Calculated properties

Compound & Symmetry & Functional & Result & experiment \\
\hline
cesium lead antimonide CsPbSb & #166 & r2SCAN+rVV10 & D$_{calc}$ 6.04 g/cm3; E$_{coh}$ per atom 2.66 eV per atom; density of states at the Fermi energy 0.013 per eV per atom & - \\
CsSmSiS$_{4}$ & #19 & HSEsol & D$_{calc}$ 3.89 g/cm3; energy relative to competing phases -51 meV per atom & CsSmSiS4 (orthorhombic): density = 3.814 g/cm³ (single crystal, X-ray density) \\
TaRe$_{2}$Mn intermetallic & #225 & DFT-r2SCAN & D$_{calc}$ 16.74 g/cm3; energy relative to competing phases 163 meV per atom; E$_{coh}$ per atom 6.67 eV per atom; density of states at the Fermi energy 0.65 per eV per atom & - \\
ordered YTe$_{0.5}$Se$_{0.5}$ & #166 & r2SCAN+rVV10 & D$_{calc}$ 6.07 g/cm3; energy relative to competing phases 41 meV per atom; E$_{coh}$ per atom 5.28 eV per atom; density of states at the Fermi energy 0.37 per eV per atom & - \\
tau-MnAl & #123 & DFT-r2SCAN & D$_{calc}$ 4.90 g/cm3; energy relative to competing phases -66 meV per atom; E$_{coh}$ per atom 3.74 eV per atom; density of states at the Fermi energy 0.36 per eV per atom & MnAl (τ (L1_0), P4/mmm): density = 5.2 g/cm³ \\
thallium molybdenum oxide Tl$_{2}$Mo$_{4}$O$_{13}$ & #159 & r2SCAN+U & D$_{calc}$ 5.00 g/cm3 & - \\
K2FeGeO4 & Pca21 & r2SCAN+U & D$_{calc}$ 3.60 g/cm3; energy relative to competing phases 20 meV per atom & - \\
ZrNb$_{7}$ intermetallic & #229 & DFT-r2SCAN & D$_{calc}$ 8.30 g/cm3; energy relative to competing phases 60 meV per atom; E$_{coh}$ per atom 6.28 eV per atom; density of states at the Fermi energy 1.50 per eV per atom & - \\
SmSbS$_{3}$ & #14 & DFT-r2SCAN & D$_{calc}$ 5.04 g/cm3; energy relative to competing phases 79 meV per atom & - \\
Cs$_{2}$Si$_{2}$Te$_{5}$ & #198 & r2SCAN+rVV10 & D$_{calc}$ 4.21 g/cm3; energy relative to competing phases 33 meV per atom; E$_{coh}$ per atom 3.22 eV per atom & - \\
Ca6MgNiPt & Immm & DFT-r2SCAN & D$_{calc}$ 3.23 g/cm3; energy relative to competing phases 35 meV per atom; E$_{coh}$ per atom 3.03 eV per atom; density of states at the Fermi energy 0.72 per eV per atom & - \\
rubidium oxide Rb$_{2}$O & #164 & optB86b-vdW & D$_{calc}$ 3.57 g/cm3 & Rb2O (cubic, Fm-3m): density = 4 g/cm³ (298 K) \\
copper titanium tantalum oxide Cu$_{3}$Ti$_{2}$Ta$_{2}$O$_{12}$ & #201 & r2SCAN+U & D$_{calc}$ 6.77 g/cm3; energy relative to competing phases 6 meV per atom & - \\
strontium actinium oxide SrAc$_{2}$O$_{4}$ & #122 & DFT-r2SCAN & D$_{calc}$ 8.61 g/cm3; energy relative to competing phases 75 meV per atom; E$_{coh}$ per atom 6.23 eV per atom & - \\
MnNi$_{2}$Al$_{3}$ intermetallic & #123 & DFT-r2SCAN & D$_{calc}$ 5.64 g/cm3; energy relative to competing phases 8 meV per atom; E$_{coh}$ per atom 4.44 eV per atom; density of states at the Fermi energy 0.42 per eV per atom & - \\
potassium thallium cadmium selenide KTlCdSe$_{3}$ & #9 & r2SCAN+rVV10 & D$_{calc}$ 5.36 g/cm3; energy relative to competing phases 7 meV per atom; E$_{coh}$ per atom 2.89 eV per atom & - \\